Q: What does MACE-MPA-0 (machine-learned potential) give for HfVTi2O8 (space group P422) (remark: without LO-TO splitting)?
A: The highest optical phonon frequency at Γ is 684 cm-1.

Q: What does PW91 give for Na4IrO4 (space group No. 87) (uniaxially strained by -3.6% along [110])?
A: The net magnetization is 0.3 μB per atom.

Q: What does PBE give for NaAg4Br5 (space group C2/m) (+2.4% biaxial strain in the (001) plane)?
A: The theoretical minimum vertical band gap is 1.356 eV.

In experiments on unstrained Cu2O (Pn-3m), the band gap is 2.1 eV (298 K).
Q: What does GW (G0W0 from LDA) give for Cu2O (space group No. 224) (uniaxially strained by -1.5% along [111])?
A: The theoretical minimum vertical band gap is 1.352 eV.